LDA (VWN) run on BeS [P4/nmm, tetragonal], cell parameters taken from BeSe finished: theoretical smallest direct gap = 3.584 eV
PET-OMAD-S (machine-learned potential) run on TiCuZnIn [Pmmm] (remark: without LO-TO splitting) finished: top optical phonon = 271 cm⁻¹